formula & space group & system & method & remark & result \\
\hline
GaSb & - & H–vacancy complex (H$_{\mathrm{i}}$–V$_{\mathrm{Sb}}$), charge 0, Cs symmetry, local vibrational mode: the highest of 3, mainly a stretch of Ga-H & HSE06 at r²SCAN's lattice & - & harmonic vibrational frequency (64-site supercell, single k-point) 1818 cm^-1 \\
α-cristobalite SiO2(101) with 4.9 single silanols per nm² & - & band of the bend of OH bonded to Hf and Si (mixed with the Si-O stretch of OH bonded to Si; bend of OH bonded to Si; 2 modes per cell) at the reacting site before the step Hf-O-H* + Hf(NMe2)4 → Hf-O-Hf(NMe2)3* + HNMe2 (earlier: HfCl4 binds at O-H and loses Cl as HCl, then H2O replaces the grafted group's Cl with OH, releasing HCl (three times)), 1.6 nm² cell & rev-vdW-DF2 & such values missed their lab check in r2SCAN+rVV10 & intensity-weighted band centre (harmonic) 981 cm^-1 \\
AlN(10$\bar{1}$0) with all Al on-top sites singly occupied by NH$_{2}$ and all N on-top sites by H & - & band of the scissor of NH2 bonded to Al (the higher in wavenumber of 2 such; 2 modes per cell) at the reacting site after the step N-H* + N-Hf(NH2)3* → (N)2Hf(NH2)2* + NH3 (earlier: HfCl4 binds at N-H and loses Cl as HCl, then NH3 replaces the grafted group's Cl with NH2, releasing HCl (three times)), computational cell 0.9 nm² in area & DFT (PBEsol) & the product may have lower forms & intensity-weighted band centre (harmonic) 1503 cm^-1 \\
hexagonal La$_{2}$O$_{3}$ & P$\bar{3}$m1, trigonal & vacancy–Si complex (V$_{\mathrm{O}}$–Si$_{\mathrm{La}}$), charge +3, at a 4-fold site of O, 6-fold site of O and a 4-fold site of O, C1 symmetry, local vibrational mode: the 2nd highest of 4 & RPBE at r²SCAN's lattice & its lab check passed, but had no case like this & harmonic frequency ω 796 cm^-1 \\